When MoNb2TaC4 in #2 (P-1 ordered phase) is calculated with DFT (LDA) (remark: doubtful: the cells may differ in a second way, such as a distortion that only some of them made, so their differences needn't come from the stated change), the electronic density of states near the Fermi level (within about 0.4 eV) is 0.313 states/eV per atom.
We ran DFT-PBEsol on Pt2MoCrTi4 in #123 and found that its frequency of the lowest Γ-point optical mode (negative values denote imaginary frequencies) is 84.68 cm^-1.
When CuGeF4 in C2/c (at 3 GPa) is calculated with BEEF-vdW, the calculated E_gap is 0.2 eV.
When ordered Cs0.5Rb1.5PI5 in #25 is calculated with DFT-PBEsol, the atomic volume is 43 A^3/atom.
We ran rVV10 on C7Br5N in #7 and found that its formation energy is 0.2 eV atom⁻¹.
When ordered Y3Sc0.5In0.5N4 in #10 is calculated with DFT (LDA), the electron effective mass is 0.22 m_0.
When CuRuF6 in #163 is calculated with DFT-PBEsol, the frequency of the lowest Γ-point optical mode (negative values denote imaginary frequencies) is 63.27 cm^-1.
We ran Stillinger-Weber (force field) on ordered Cd0.8Hg0.2S0.8Te0.2 in #8 (remark: without LO-TO splitting) and found that its ω_max(Γ) is 372 cm^-1.
We ran MACE-MPA-0 (machine-learned potential) on SnPb2MgTe4 in #10 and found that its formation energy is -0.5 eV atom⁻¹.
When PbRuLa3 in #221 (fixed La3RuSn cell) is calculated with DFT-PBEsol, the electronic density of states near the Fermi level (within about 0.2 eV) is 0.599 states/eV per atom, the arithmetic mean of the Voigt and Reuss shear moduli is 27.88 GPa, the modulus of elasticity (Hill average) is 72.46 GPa, the C11 is 105.4 GPa, the C12 is 37.65 GPa and the C44 is 24.46 GPa.
When BiZrTi in #129 (fixed ScZrBi cell) is calculated with PET-OMat-S (machine-learned potential), the bulk modulus B_0 is 48 GPa.
We ran r²SCAN+D3(BJ) on InPS in #12 and found that its formation energy is -0.4 eV atom⁻¹.
When Sc3Te2S2 in #12 is calculated with DFT-PBEsol, the crystal density is 4.512 g/cm^3, the ⟨d_NN⟩ is 2.638 angstrom, the unit-cell edge length a is 13.81 angstrom, the b-axis lattice constant is 3.904 angstrom, the c is 6.586 angstrom and the cell angle beta (conventional cell) is 109.7 °.
When MnZrMg2N4 in #10 is calculated with DFT-HSE06, the calculated E_gap is 0.7 eV.
When NbBi3O7 in #20 (under biaxial strain of +1.6% in the (010) plane) is calculated with GW (G0W0@r²SCAN), the calculated direct band gap is 3.046 eV.
When hexagonal diamond Si in P63/mmc (+1.5% shear strain between [0001] and [1-100]) is calculated with PET-OMat-S (machine-learned potential), the elastic strain energy is 0.776 meV/atom and the σ_shear is 0.816 GPa.
We ran DFT-r2SCAN on InWCa2O6 in #225 (at 6 gigapascals) and found that its unit-cell edge length a is 7.980 angstrom, its crystal density is 6.205 g/cm^3, its ⟨d_NN⟩ is 2.120 angstrom, its shortest bond length from O to its first coordination sphere is 1.928 angstrom, its longest O–X distance (X = first-shell neighbor) is 2.062 angstrom and its relative volume variation is -3.174 %.
We ran OFR2 on CrHfCN in #156 (remark: not the ground state) and found that its calculated E_gap is 0.0 eV.
We ran DFT-PBEsol on HfGe2SiO8 in #65 and found that its atomic volume is 10 A^3/atom.
We ran PET-OMAD-S (machine-learned potential) on ReSTe in #216 (uniaxially strained by +3% along [110], zero transverse strain) and found that its elastic strain energy is 8.432 meV/atom and its uniaxial stress σ (positive in tension) is 3.908 GPa.
We ran PBEsol+DMFT on Co2Zr8N in #12 and found that its maximum dynamically screened moment of a d shell in the paramagnetic state is 0.098 Bohr magnetons, its instantaneous d-shell moment (maximum over sites) is 1.441 Bohr magnetons and its quasi-particle mass in units of the bare band mass is 1.056.
When CTe2 (carbon ditelluride) in #136 is calculated with HSE12, the calculated E_gap is 1.9 eV.
When ordered TiGe0.4Si0.6 in #10 (at 4.5 gigapascals) is calculated with DFT-r2SCAN, the atomic volume is 14 A^3/atom.
We ran mTASK on Cs3H2F in #164 (remark: doubtful) and found that its reciprocal of the direction-averaged inverse hole effective mass is 2.551 m_0.